{"compound": "CaMgAsI", "space_group": "R-3m", "method": "r2SCAN+rVV10", "field gradient Vzz (I) [×10²¹ V/m²]": 2.24, "field gradient's asymmetry (I)": 0.00, "quadrupole coupling size (I) [MHz]": 37.2, "highest NQR line (I) [MHz]": 11.2}
{"compound": "Ag₂Co₂US₆", "space_group": "C2/m", "method": "r2SCAN", "field gradient Vzz (Ag) [×10²¹ V/m²]": -3.27, "field gradient's asymmetry (Ag)": 0.69, "field gradient Vzz (Co) [×10²¹ V/m²]": -1.09, "field gradient's asymmetry (Co)": 0.85, "quadrupole coupling size (Co) [MHz]": 11.1, "highest NQR line (Co) [MHz]": 2.19}
{"compound": "MgBi2", "space_group": "Cmcm", "method": "r2SCAN+rVV10", "field gradient Vzz (Mg) [×10²¹ V/m²]": -0.59, "field gradient's asymmetry (Mg)": 0.90, "quadrupole coupling size (Mg) [MHz]": 2.83, "highest NQR line (Mg) [MHz]": 0.759}
{"compound": "Na₂PbMnBr₆", "space_group": "R3", "method": "r2SCAN+U+rVV10", "field gradient Vzz (Pb) [×10²¹ V/m²]": 1.70, "field gradient's asymmetry (Pb)": 0.03, "field gradient Vzz (Mn) [×10²¹ V/m²]": 0.072, "field gradient's asymmetry (Mn)": 0.01, "quadrupole coupling size (Mn) [MHz]": 0.574, "highest NQR line (Mn) [MHz]": 0.172}